First-principles data

formula; case; theory; remark; harmonic free energy of adsorption at 10 Pa (200 °C) [eV]; harmonic free energy of adsorption at 10 Pa (300 °C) [eV]; harmonic free energy of adsorption at 10 Pa (400 °C) [eV]
cod adsorbed on Rh(100); cod: 1,5-cyclooctadiene; optB88-vdW//rev-vdW-DF2; the same calculation in rev-vdW-DF2 missed its lab check on binding energies; -0.97; -0.68; -0.40